{"compound": "aqueous cleavage of the Si-O bond of Si(OH)-O at a corner of the prism Si6O9, on the edge between its two triangles, whose other corners bear H (a cluster model of SiO2) by water", "system": "3 further explicit waters, in pure water, associative path", "method": "r²SCAN-D4/SMD//B3LYP-D4", "remark": "this method missed its lab check", "relative Gibbs energy of the pre-reactive complex (25 °C, separated reactants as zero) [kJ/mol]": 10.9, "ΔG‡(TS1) vs. separated reactants (Si–O formation, 25 °C) [kJ/mol]": 46.5, "free energy of intermediate 1 (adduct) at 25 °C with respect to the separated reactants [kJ/mol]": 39.7, "Gibbs free energy of the second intermediate (adduct) relative to the separated reactants at 25 °C [kJ/mol]": 63.4, "Gibbs free energy of the third transition state (Si–O cleavage with 2 H transfers) relative to the separated reactants at 25 °C [kJ/mol]": 84.1, "product-complex free energy at 25 °C, referenced to the free reactants [kJ/mol]": 4.2}
{"compound": "vacuum-separated ZrO₂ (011) slab containing 8 cation planes and constructed from the nonpolar orthorhombic structure (space group Pbcn)", "system": "indexed on a 5.0 × 5.6 × 5.2 Å cell, with 2 H2O taken up on each face per 38 Å² cell", "method": "PBEsol on r²SCAN+rVV10 geometries", "remark": "the same calculation in r2SCAN+rVV10 missed its lab check; the Pbcn crystal isn't quite a minimum; it may have no barrier to the lower form; only metastable", "E_surf (mean of both faces, relative to the crystal and free H2O at 0 K) [J m⁻²]": 0.27}
{"compound": "wurtzite ZnO", "space_group": "P63mc", "system": "C on O's site, charge 0, spin 1, about C1 symmetry, nucleus: C with 4 Zn at 2.01 to 2.05 Å, part of the defect and with the most spin", "method": "r²SCAN on HSE06 geometries", "N↑ − N↓ in the atom's Voronoi cell [electrons]": 1.198}
{"compound": "beta-Ga2O3", "space_group": "C2/m", "system": "Al on Ga's site next to interstitial O, charge -2, on the Ga site with 6 O at 1.94 to 2.08 Å, atom: Ga with 5 O at 1.85 to 2.06 Å, 2.1 Å from the defect", "method": "DFT (r2SCAN)", "ground-state Bader charge of Ga [e]": 1.94, "Δq_Bader(Ga) relative to the pristine bulk [e]": 0.03}
{"compound": "gaseous MoCp(CO)", "system": "name: carbonyl(cyclopentadienyl)molybdenum", "method": "ωB97M-V//ωB97X-D3(BJ)", "remark": "a ground state's spin is unsure", "change in cation energy upon geometry optimization from the neutral structure [eV]": -0.24, "negative-ion energy change on relaxing from the neutral's geometry [eV]": -0.21}
{"compound": "surface-hydroxylated (0001) α-Al₂O₃ (areal density of bridging OH = 15.3 nm⁻²)", "system": "C atom (in C2H5S; bonded to 2 H, C and S) of the adsorbed product of the step OH* + EtSH → SEt* + H2O, coverage 0.73 per nm²", "method": "r²SCAN+rVV10", "remark": "the product may have lower forms", "d_C-H [Å]": 1.09, "C–C bond length [Å]": 1.52, "d_C-S [Å]": 1.83, "z − z(top heavy atom of the adsorbate-free surface) [Å]": 2.4}
{"compound": "an isolated pair of neutral He and S atoms", "system": "lowest electronic state found, classical scattering by the repulsive part of the potential, by centre-of-mass energy", "method": "scalar-relativistic CCSD(T)", "remark": "not checked against measurements", "momentum-transport cross section for collisions at 100 eV [Å²]": 1.08, "momentum-transport cross section for collisions at 300 eV [Å²]": 0.519, "momentum-transport cross section for collisions at 1000 eV [Å²]": 0.166, "momentum-transport cross section for collisions at 3000 eV [Å²]": 0.0478}
{"compound": "HZO", "space_group": "Cmmm, No. 65", "system": "Bᵢ center", "method": "r²SCAN with HSE06 band edges", "remark": "a lower state may be missing; a further charge may be stable", "highest thermodynamically stable charge state [e]": 3}
{"compound": "alpha-quartz silica", "space_group": "P3₂21, No. 154", "system": "V_O–Ge_Si pair, charge +1, spin 1/2, about C1 symmetry, nucleus: Si with 4 O at 1.61 to 1.62 Å, 3.2 Å from the atom with the most spin", "method": "r²SCAN on HSE06 geometries", "remark": "this charge is never the stable one", "N↑ − N↓ in the atom's Voronoi cell [electrons]": 0.008}
{"compound": "Ga-Zn-O in the amorphous phase (Ga:Zn at. ratio 1:2)", "system": "Zn atom (bonded to 4 O; 3.66 Å from the defect) at an O vacancy (charge +2; the missing O was bonded to 1 Ga and 3 Zn; nearest metals Ga at 2.1 Å, Zn at 2.2 Å, Zn at 2.4 Å, Zn at 3.1 Å and Zn at 3.1 Å)", "method": "DFT (r2SCAN)", "remark": "such values missed their lab check; a learned potential made the glass", "⁶⁷Zn quadrupole coupling constant (C_Q) [MHz]": 39.9, "η (EFG)": 0.13}
{"compound": "zinc sulphide", "space_group": "F-43m, No. 216", "system": "intrinsic SF on (111), under 3% compressive strain along the plane's normal, counting the work against that constant stress, repeated every 51 Å", "method": "TASK on r²SCAN geometries", "remark": "not checked against measurements; a shift away from the gap comes only from the repetition", "calculated narrowing of the energy gap E_g [eV]": -0.021, "ΔE_v relative to the perfect crystal [eV]": -0.007, "conduction band minimum relative to that of the pristine bulk [eV]": 0.014}
{"compound": "the gas-phase dissociation MnBr(CO)3 → MnBr(CO)2 + CO", "method": "PBE0-D3(BJ)//ωB97X-D3(BJ)", "remark": "not checked against measurements", "bond strength (BDE, 0 K) [eV]": 0.75}